First-principles data

Zn7S4Te3 (R3m), neutral vacant Zn site (site 3 of 7), 42-atom supercell; r2SCAN+rVV10 (remark: doubtful: the moment doesn't fit the electron count, so bands are partly filled on this k-mesh); total spin moment ms of the cell: 0.793 Bohr magnetons; largest on-site spin moment: 0.154 Bohr magnetons
AlCo2RuC (P4/mmm), neutral Co-on-Ru antisite defect, 30-atom supercell; DFT-r2SCAN; near-Fermi-level density of states (DOS, window half-width ≈ 0.4 eV): 0.445 states/eV per atom; near-EF spin polarization: -5.81 %; total spin moment ms of the cell: 11.17 Bohr magnetons; largest on-site spin moment: 1.077 Bohr magnetons
BiRhBaO6 (11-20) surface (P312), 5.4-Å-thick slab; DFT-r2SCAN; E_vac − E_CBM: 5.7 eV
Al4Mo2Sc (101) surface (I4/mmm), 8.2-Å-thick slab; DFT-PBEsol; E_surf: 1.9 J/m^2
Ru6CaP4 (P-6m2), S-for-P substitution (9-fold site), 1-in-12 replacement; MACE-MPA-0 (machine-learned potential); ΔE_sub: 1.5 eV
UCa3O6 (R-3), neutral H in an interstitial position, 40-atom supercell; PBEsol+U+D4; total spin moment ms of the cell: 1 Bohr magnetons; largest on-site spin moment: 0.854 Bohr magnetons
ullmannite-type IrSbSe; GW (G₀W₀@r2SCAN); calculated maximum bandgap in the neighbourhood of the Fermi energy: 1.521 eV; calculated energy gap between occupied and unoccupied states: 1.521 eV
CrPd14Ga (P4/mmm), neutral Pd vacancy (site 3 of 5), 32-atom cell; DFT-HSE06 (remark: doubtful); total spin moment ms of the cell: 2.198 Bohr magnetons
NaNiO2 (Pmmn), (010) surface, 11.3 Å film; DFT-r2SCAN; E_surf: 0.2 J/m^2
Zr2Al3 (P4/m), (110) surface, 9.4 Å film; PET-OMAD-S (machine-learned potential); E_surf: 2.2 J/m^2
ScAgTe2 (P-3m1); DFT-r2SCAN; bulk modulus K: 56 GPa
chalcopyrite AgInSe2 (I-42d), W substituting for In, 1 in 8; DFT-PBEsol; ΔE_sub: 3.1 eV
ZnInGeAs3 (Cm), (010) surface, 4.1 Å film; MACE-MPA-0 (machine-learned potential); E_surf: 0.4 J/m^2
Zr7TiN8 (P4/mmm); HISS; near-Fermi-level density of states (DOS, window half-width ≈ 0.4 eV): 0.285 states/eV per atom
Ni4TiZr2Ge4 (Immm); DFT-r2SCAN; mean separation ⟨d⟩ between titanium and its 6 closest neighbors: 2.692 Å
Y4C2Te (R-3m), (11-20) surface, 7.4 Å film; DFT-PBEsol; calculated Eg: 0.0 eV